First-principles data

Within DFT-r2SCAN, VRu2Zn [P4/mmm] (at 16 GPa) is found to have a lattice constant a of 2.939 Å, a lattice constant c of 5.808 Å, a density of 10.54 g/cm³, a mean distance to the nearest neighbour of 2.527 Å, a shortest distance from Ru to its first shell of neighbours of 2.519 Å and a longest distance from Ru to its first shell of neighbours of 2.962 Å. Within DFT-r2SCAN, Pd2CuIn [I4/mmm] is found to have a lattice constant a of 4.095 Å, a lattice constant c of 7.263 Å, a density of 10.67 g/cm³ and a mean distance to the nearest neighbour of 2.737 Å. Within r²SCAN+D3(BJ), ZnGa$_{2}$GeO$_{6}$ [P$\bar{3}$m1] is found to have a lattice constant a of 3.012 Å, a lattice constant c of 13.95 Å, a density of 5.657 g/cm³ and a mean distance to the nearest neighbour of 1.878 Å. In$_{2}$Al$_{2}$N$_{3}$P [Cm] (+1.5% axial strain in the [001] direction) was studied in DFT-r2SCAN, where its lattice constant a equals 12.75 Å, its lattice constant b equals 3.487 Å, its lattice constant c equals 6.129 Å, its density equals 4.869 g/cm³, its mean distance to the nearest neighbour equals 2.023 Å and its shortest distance from P to its first shell of neighbours equals 2.273 Å. Within DFT-r2SCAN, La$_{4}$Ag$_{3}$Zn [P4/mmm] (at a pressure of 8 GPa) is found to have a lattice constant a of 3.673 Å, a lattice constant c of 14.45 Å, a density of 8.046 g/cm³, a mean distance to the nearest neighbour of 3.151 Å, a shortest distance from La to its first shell of neighbours of 3.102 Å and a longest distance from La to its first shell of neighbours of 3.697 Å. Ga$_{5}$Al$_{2}$PAs$_{6}$ [R3m] was studied in DFT-r2SCAN, where its lattice constant a equals 3.988 Å, its lattice constant c equals 68.37 Å, its density equals 4.671 g/cm³ and its mean distance to the nearest neighbour equals 2.432 Å. silicon carbide (SiC) [Imm2] was studied in DFT-r2SCAN, where its lattice constant a equals 3.092 Å, its lattice constant b equals 9.388 Å, its lattice constant c equals 4.500 Å, its density equals 3.058 g/cm³, its mean distance to the nearest neighbour equals 1.767 Å and its shortest distance from Si to its first shell of neighbours equals 1.896 Å. In the lab, SiC (4H, P63mc) shows a density of 3.2 g/cm³. Within DFT-r2SCAN, YSc$_{2}$S$_{3}$ [P$\bar{3}$m1] is found to have a lattice constant a of 3.757 Å, a lattice constant c of 9.228 Å, a density of 4.048 g/cm³ and a mean distance to the nearest neighbour of 2.637 Å. Ta$_{4}$CN [C2/m] was studied in DFT-r2SCAN, where its lattice constant a equals 11.16 Å, its lattice constant b equals 3.100 Å, its lattice constant c equals 5.369 Å, its density equals 15.29 g/cm³, its mean distance to the nearest neighbour equals 2.176 Å and its β of the conventional cell equals 118.7 °. Within DFT-r2SCAN, Ba$_{2}$TaSnO$_{6}$ [P4/mmm] (-1.5% axial strain in the [110] direction) is found to have a lattice constant a of 4.133 Å, a lattice constant c of 8.446 Å, a density of 7.717 g/cm³, a mean distance to the nearest neighbour of 2.201 Å, a shortest distance from Sn to its first shell of neighbours of 2.066 Å and a longest distance from Sn to its first shell of neighbours of 2.261 Å. Pb4SnSTe4 [R-3m] (+2% biaxial strain in the (10-10) plane) was studied in DFT-HSE06, where its lattice constant a equals 4.471 Å, its lattice constant c equals 56.30 Å, its density equals 7.482 g/cm³, its mean distance to the nearest neighbour equals 3.154 Å, its shortest distance from S to its first shell of neighbours equals 3.010 Å and its longest distance from S to its first shell of neighbours equals 3.091 Å. Within DFT-r2SCAN, Al2ZrO5 [Cmcm] (+1% biaxial strain in the (001) plane) is found to have a lattice constant a of 3.669 Å, a lattice constant b of 9.631 Å, a lattice constant c of 10.19 Å, a density of 4.155 g/cm³, a mean distance to the nearest neighbour of 1.894 Å and a shortest distance from O to its first shell of neighbours of 1.825 Å.